Calculated properties

ferroelectric orthorhombic HfO2, Zr_{Hf}–Si_{Hf} pair, charge +1, spin 1/2, about C1 symmetry, nucleus: Hf with 7 O at 2.05 to 2.32 Å, 3.54 Å from the atom with the most spin
functional: r²SCAN on HSE06 geometries
remark: the electron may be partly the host's own
net spin on the atom (in its Voronoi cell): -0.002 electrons

a-InGaO (In:Ga = 1:2), O atom (neighbours Ga at 1.86 Å (which has 4 O), Ga at 1.89 Å (5 O), In at 2.10 Å (5 O); 2.72 Å from the defect) at an O vacancy (charge 0; the missing O was bonded to 2 Ga; nearest metals Ga at 1.6 Å, Ga at 1.7 Å, Ga at 2.6 Å, In at 3.3 Å and In at 3.5 Å), broadening = 1 eV, energy calibrated to expt. ZnO peak
functional: LAK with a full core hole on r²SCAN geometries
remark: not checked against measurements; a learned potential made the glass
peak cross-section of the O K-edge absorption (1st of 3 peaks): 1.22 Mb
peak cross-section of the O K-edge absorption (2nd of 3 peaks): 0.63 Mb
peak cross-section of the O K-edge absorption (3rd of 3 peaks): 0.44 Mb

isolated Sn adatom at the A-type step (square microfacet) of Pd(111)
functional: r²SCAN+rVV10
remark: this method missed its lab check on metal adatoms; the slab's magnetism may be an artefact
adsorption energy at the step's foot, from the free atom (negative if bound): -5.917 eV

the reaction Rh(CH2CHCH2)(CO)2* → Rh(CH2CHCH2)(CO)* + CO* on Si-terminated MnP-type RhSi(011) (axes b < a < c) precovered with 7.6 I per nm², 1.58 nm² cell
functional: rev-vdW-DF2
remark: this method missed its lab check on clean surfaces' barriers
energy of the transition state relative to the gas-phase reactant: 0.54 eV

amorphous Ga-Zn oxide (Ga:Zn = 5:1), Ga atom (bonded to 5 O; 4.00 Å from the defect) at interstitial H (charge +1; as a hydroxyl; nearest metals Ga at 2.4 Å, Zn at 2.6 Å, Ga at 2.6 Å, Zn at 3.1 Å and Ga at 3.1 Å)
functional: r2SCAN
remark: not checked against measurements; a learned potential made the glass; includes a lasting rearrangement of the glass; without the cell's charged background, about 0.2 eV higher per unit of positive charge; with the core hole its sign may differ
initial-state Ga 1s binding-energy shift (relative to its element's mean in the defect-free film): 0.41 eV
initial-state Ga 1s binding-energy shift (relative to the same atom without the defect): 0.07 eV

GaAs, Fe_{i} defect, charge +2, spin 2, about C3v symmetry, nucleus: Ga with 4 As at 2.44 to 2.51 Å, 5.12 Å from the atom with the most spin
functional: HSE06
net spin on the atom (in its Voronoi cell): -0.006 electrons
net s spin on the atom (in its PAW sphere): -0.002 electrons
net p spin on the atom (in its PAW sphere): -0.006 electrons
net d spin on the atom (in its PAW sphere): 0.001 electrons

InP (space group F-43m) doped with 6.1×10²⁰ cm⁻³ Y occupying 3.12% of the In sublattice, periodic dopant array, charge state q = 0, cell fixed to the undoped r2SCAN+rVV10 lattice, no SOC
functional: TASK on r²SCAN geometries
remark: not checked against measurements
dopant scattering potential for electrons (rms matrix element times cell volume, between states 0.93 Å⁻¹ apart and 0.90 eV from the band edge): 92 eV Å³

Cu-for-Si substitution at the coincidence interface of Ta-terminated TaN(0001) (WC structure type) on Pnma NiSi(010), 1 solute per 1.42 nm², 5:19 surface unit cell match, twist angle 7.4°, TaN strain 3.5% and -3%
functional: r2SCAN
remark: this method missed its lab check; an idealized interface, with no sites tried inside the TaN; the host has moments that may be an artifact; the conductor would break within itself first
Rice-Wang change in the work of separation per solute atom (negative if embrittling) (solute on the NiSi fracture surface): -0.35 eV
change in the work of separation per area (solute on the NiSi fracture surface): -0.04 J/m²

supported Ni_2 cluster on a single layer of MoTe2, most stable horizontal arrangement
functional: r²SCAN+rVV10
remark: an atom lies within the surface; the flat form isn't level
shortest Ni-Ni distance within the cluster: 2.62 Å
shortest distance to a surface Mo atom: 2.33 Å
net Bader charge on the cluster: -0.27 e
net Hirshfeld spin moment on the cluster: 0.0 μB
adhesion energy against the free cluster frozen in this shape (positive if bound): 5.44 eV

GaN, Si_{Ga}–Fe_{Ga} pair, charge +1, spin 5/2, about C1 symmetry, nucleus: Fe with 4 N at 1.95 to 2.03 Å, part of the defect and with the most spin
functional: PBEsol on HSE06 geometries
remark: transition-metal guests' couplings missed their lab check; the orbital term is left out, and may be large
isotropic ⁵⁷Fe hyperfine coupling a: -11.0 MHz
axial ⁵⁷Fe hyperfine coupling b (A∥ = a + 2b): -0.13 MHz

BN [F-43m], B_{N} defect, net spin moment: 2 μB for charge 0, 1 μB for charge -1
functional: HSE06
remark: the spin is unsure; such values missed their lab check
emission width at 0 K (electron capture at charge 0): 0.73 eV
emission width at 0 K (hole capture at charge -1): 0.69 eV

additional O atom in a-W2N, one supercell, highest-energy transition state of the easiest percolating path, with W atoms at 1.94, 1.97 and 1.99 Å, ZPE not included
functional: RPBE on rescaled r²SCAN geometries
remark: not checked against measurements; the glass itself settled at a site, which makes this unsure; a cell of the glass isn't fully settled; the settled glass's own saddles weren't calculated, which makes the barrier unsure; a most stable site has a host atom moved to another place, and a lower one may have been missed; for H in metallic glasses such barriers are mostly above the measured ones; a learned potential made the glass
activation energy of diffusion: 2.92 eV

second transition state in the aqueous oxidation of the Si-H bond of SiH(GeH3)(OH)-H (a cluster model of SiGe) by H2O2, 3 further explicit waters, etchant at 1 mol/L, multistep oxidation; at this point: H-O forms, Si-H breaks, O-O breaks and H transfer
functional: ωB97M-V/SMD//B3LYP-D4
Si-H Wiberg bond order (bond to the leaving group): 0.58
intrinsic atomic orbital charge on the central Si: 1.03 e
intrinsic atomic orbital charge on the leaving H: -0.20 e

F/NH-terminated β-Si3N4(0001) (6.0 F/nm², 6.0 NH/nm²), etch step (*N)2SiF2 + HF(g) + HF(g) → (*N)SiF3 + *NH + HF(g) (HF breaking the Si-N back bond, with a second HF as the proton's relay; once the site has reacted with 1 HF; the site also has a dative bond to *NH2), 1.50 nm² surface cell
functional: HSE06-D3(BJ)//r²SCAN+rVV10 with a ωB97M-V cluster correction
remark: r2SCAN+rVV10 missed its lab check on barriers; a higher saddle may lie on the way; a lower path may exist
activation barrier (from the adsorbed state): 1.60 eV
transition-state energy (relative to the separated reactants): 0.62 eV

Si3Ge (space group P-4m2) in which V replaces 6.25% of the Ge atoms (7.5×10²⁰ cm⁻³), ordered alloy, periodically repeated neutral dopants, lattice constants fixed at the undoped r2SCAN values, no SOC
functional: LAK on r²SCAN geometries
remark: not checked against measurements
computed mean energy of the majority-spin impurity band in the gap (above the valence band edge): 0.54 eV
computed bottom of the majority-spin impurity band in the gap (above the valence band edge): 0.39 eV
computed top of the majority-spin impurity band in the gap (above the valence band edge): 0.63 eV
filling of the majority-spin impurity band in the gap: 0.0 %
share on V of the majority-spin impurity band in the gap: 83 %
share on V's neighbors of the majority-spin impurity band in the gap: 3 %

Al2SbAs [P-4m2], Zn_{i} defect, ordered alloy
functional: DD-RSH-CAM
remark: a lower state may be missing; spin-orbit coupling matters here, and is left out; this method missed its lab check
transition level above valence band (+2/+1): 0.43 eV
transition level below conduction band (+2/+1): 0.99 eV
transition level above valence band (+1/0): 0.97 eV
transition level below conduction band (+1/0): 0.45 eV